With DFT (r2SCAN), we obtain for the (112) facet of Pu<sub>2</sub>AlSi<sub>2</sub> (space group Immm, no. 71) a specific surface energy of 1.18 J/m2.

Calculations on the (101) facet of AgBi<sub>3</sub>O<sub>6</sub> (space group P2/m, no. 10) with DFT (r2SCAN) yield a specific surface energy of 0.41 J/m2.

With DFT (r2SCAN), we obtain for the (310) facet of Tl<sub>2</sub>MnSnTe<sub>4</sub> (space group I-42m, no. 121) a specific surface energy of 0.21 J/m2.

Calculations on the (101) surface of AgZn2InS4 (space group I-4) with r²SCAN+rVV10 yield a specific surface energy of 0.81 J/m2.

With DFT (r2SCAN), we obtain for the (211) surface of C15 LaMg2 (space group Fd-3m) a specific surface energy of 0.90 J/m2.

With r²SCAN+rVV10, we obtain for the (010) facet of Ga<sub>4</sub>P<sub>3</sub>N (space group Amm2, no. 38) a specific surface energy of 0.95 J/m2.

With DFT (r2SCAN), we obtain for the (001) facet of Mn<sub>3</sub>Si (trimanganese silicide) (space group I4/mmm, no. 139) a specific surface energy of 2.05 J/m2.

Calculations on the (010) facet of LaGeH (space group Pnma, no. 62) with DFT (r2SCAN) yield a specific surface energy of 0.97 J/m2.

With r²SCAN+rVV10, we obtain for the (20-1) surface of Cu2HgSnTeSe3 (space group Cm) a specific surface energy of 0.49 J/m2.

With DFT (r2SCAN), we obtain for the (10-11) facet of Ba<sub>3</sub>CaO<sub>4</sub> (space group R-3c, no. 167) (remark: perhaps lowered by a distortion) a specific surface energy of 0.27 J/m2.

With DFT (r2SCAN), we obtain for the (0001) facet of CaPbTe<sub>2</sub> (space group R-3m, no. 166) a specific surface energy of 0.38 J/m2.

Calculations on the (0001) facet of NiGeO<sub>3</sub> (space group R-3, no. 148) with DFT (r2SCAN) yield a specific surface energy of 1.01 J/m2.

With DFT (r2SCAN), we obtain for the (20-21) facet of La<sub>3</sub>Ga<sub>3</sub>Al<sub>2</sub>SnO<sub>14</sub> (space group P321, no. 150) a specific surface energy of 1.32 J/m2.

With DFT (r2SCAN), we obtain for the (100) surface of Ge2TeS (space group P21/m) a specific surface energy of 0.05 J/m2.

Calculations on the (0001) facet of Ir<sub>3</sub>Au<sub>2</sub> (space group R-3m, no. 166) with DFT (r2SCAN) yield a specific surface energy of 1.44 J/m2.

Calculations on the (103) facet of chalcopyrite cadmium germanium arsenide (space group I-42d, no. 122) with r²SCAN+rVV10 yield a specific surface energy of 0.75 J/m2.

Calculations on the (112) facet of La<sub>3</sub>Ag<sub>2</sub>Zn<sub>2</sub>Si<sub>4</sub> (space group Immm, no. 71) with DFT (r2SCAN) yield a specific surface energy of 1.15 J/m2.

With DFT (r2SCAN), we obtain for the (201) facet of BaAg<sub>2</sub>Te<sub>2</sub> (space group Pnma, no. 62) (remark: perhaps lowered by a distortion) a specific surface energy of 0.44 J/m2.

With DFT (PBEsol), we obtain for the (103) facet of HfCuSiAs (space group P4/nmm, no. 129) a specific surface energy of 1.60 J/m2.

With r²SCAN+rVV10, we obtain for the (101) facet of LiInTe<sub>2</sub> (lithium indium telluride) (space group I-42d, no. 122) a specific surface energy of 0.45 J/m2.

With DFT (r2SCAN), we obtain for the (210) surface of Ag2CdGeTe2Se2 (space group C2) a specific surface energy of 0.31 J/m2.

With DFT (r2SCAN), we obtain for the (110) facet of Nb<sub>3</sub>C (space group Pmmn, no. 59) a specific surface energy of 2.76 J/m2.

With DFT (r2SCAN), we obtain for the (310) facet of BaOs<sub>4</sub>Sb<sub>12</sub> skutterudite a specific surface energy of 1.00 J/m2.

With DFT (r2SCAN), we obtain for the (113) facet of Sr(N<sub>3</sub>)<sub>2</sub> (strontium azide) (space group Fddd, no. 70) a specific surface energy of 0.31 J/m2.